Formula; Symmetry; Case; Functional; Result
monoclinic HfO2; #14; carbon–scandium defect pair (C_O–Sc_Hf), defect charge 0, S = 1/2, O position (3 × Hf, d_avg = 2.08 Å), ~C1 point symmetry; DD-PBE0 on HSE06 geometries; "net spin on all the C atoms 0.64 electrons; net spin on all the Hf atoms 0.10 electrons; net spin on all the O atoms 0.25 electrons; net spin on all the Sc atoms 0.01 electrons"
C; Fd-3m; Ge on C's site next to Mg on C's site, charge -1, spin 1/2, about Cs symmetry; PBEsol on HSE06 geometries; "net spin on all the C atoms 0.96 electrons; net spin on all the Ge atoms 0.01 electrons; net spin on all the Mg atoms 0.02 electrons"
baddeleyite (O2Zr); -; carbon–hafnium defect pair (C_O–Hf_Zr), defect charge +3, S = 1/2, O position (3 × Zr, d_avg = 2.09 Å), ~C1 point symmetry; HSE06; "net spin on all the C atoms 0.52 electrons; net spin on all the Hf atoms 0.05 electrons; net spin on all the O atoms 0.29 electrons; net spin on all the Zr atoms 0.14 electrons"
4H-CSi; -; carbon–silicon defect pair (C_Si–Si_C), 4H host, C-sublattice h site and Si-sublattice k site, +1 charge state, spin-1/2, near-Cs symmetry; DD-PBE0 on HSE06 geometries; "net spin on all the C atoms 0.49 electrons; net spin on all the Si atoms 0.51 electrons"